Computed values

crystal	space group	theory	magnetic moment per atom [Bohr magnetons per atom]
LiCu3S2	P-4m2	HSE06	0.00
LiTe3	Im-3m	r2SCAN+rVV10	0.00
monoclinic Y₃ThIrI₅	Cm	r2SCAN+rVV10	0.10
trigonal Li₂ZnSi₃	P3m1	r²SCAN	0.00
BaBe2(PO4)2	C2/c	r²SCAN	0.00
La7Pt3	P63mc	r²SCAN	0.00
tetragonal TcIr₂	I4/mmm	r²SCAN	0.00
Yb7Au3	P63mc	r²SCAN	0.00
tetragonal WReAl	P4mm	r²SCAN	0.00
trigonal LiCu₂Zn₂Ga	P3̄m1	r²SCAN	0.00
tetragonal NaZnBN₂	I4̄m2	HSE06	0.00
hexagonal Zr₆FeBi₂	P6̄2m	PBEsol	0.00